[r2SCAN and HSE06] BaCu(SeO3)2 (Pmn21, #31): largest shear thickness coupling k2 = 2.8 %, largest clamped film e31f = 0.31 C/m², largest harvesting figure = 1.2 GPa
[r2SCAN+rVV10 and r2SCAN] Mg4Se3S (R3m, #160): largest shear thickness coupling k2 = 4.2 %, largest clamped film e31f = 0.27 C/m², largest harvesting figure = 1.3 GPa
[DFT (r2SCAN)] neodymium tungsten oxide Nd2WO6 (P212121, #19): largest shear thickness coupling k2 = 1.2 %, largest clamped film e31f = 0.64 C/m², largest harvesting figure = 2.6 GPa
[DFT (r2SCAN)] erbium gallium sulfide Er3GaS6 (Cmc21, #36): largest shear thickness coupling k2 = 0.3 %, largest clamped film e31f = 0.24 C/m², largest harvesting figure = 0.5 GPa
[DFT (r2SCAN)] BaAl2SiS6 (P1, #1): largest shear thickness coupling k2 = 5.2 %, largest clamped film e31f = 0.38 C/m², largest harvesting figure = 1.4 GPa
[DFT (r2SCAN)] half-Heusler TiCoSb (F-43m): largest shear thickness coupling k2 = 8.6 %, largest clamped film e31f = 1.66 C/m², largest harvesting figure = 10.1 GPa
[DFT (r2SCAN)] hexagonal Ga2S3 (P61): largest shear thickness coupling k2 = 0.4 %, largest clamped film e31f = 0.15 C/m², largest harvesting figure = 0.2 GPa
[r2SCAN+U and HSE06] HfVSi2O7 (C2): largest shear thickness coupling k2 = 0.7 %, largest clamped film e31f = 0.35 C/m², largest harvesting figure = 1.7 GPa
[r2SCAN+U and HSE06] NiMnP2O7 (C2, #5): largest shear thickness coupling k2 = 19.1 %, largest clamped film e31f = 1.77 C/m², largest harvesting figure = 23.8 GPa
[DFT (r2SCAN)] MgAu2(SO4)4 (Fdd2, #43): largest shear thickness coupling k2 = 0.5 %, largest clamped film e31f = 0.14 C/m², largest harvesting figure = 0.32 GPa
[DFT (r2SCAN)] CsBrO3 (R3m): largest shear thickness coupling k2 = 9.1 %, largest clamped film e31f = 0.19 C/m², largest harvesting figure = 0.64 GPa
[DFT (r2SCAN)] aluminogermanate sodalite Na4Al3Ge3O12Cl: largest shear thickness coupling k2 = 3.0 %, largest clamped film e31f = 0.21 C/m², largest harvesting figure = 0.99 GPa
[DFT (r2SCAN)] TaCoGe (F-43m): largest shear thickness coupling k2 = 0.2 %, largest clamped film e31f = 0.27 C/m², largest harvesting figure = 0.3 GPa
[r2SCAN+U and HSE06] Zn2FeSbO6 (R3): largest shear thickness coupling k2 = 1.3 %, largest clamped film e31f = 0.69 C/m², largest harvesting figure = 2.1 GPa
[DFT (r2SCAN)] zirconium titanium platinum antimonide Zr2TiPt4Sb4 (I-42m, #121): largest shear thickness coupling k2 = 0.1 %, largest clamped film e31f = 0.09 C/m², largest harvesting figure = 0.05 GPa
[r2SCAN+rVV10 and r2SCAN] C6H15BrN3NaO3 (P31c, #159): largest shear thickness coupling k2 = 0.3 %, largest clamped film e31f = 0.04 C/m², largest harvesting figure = 0.04 GPa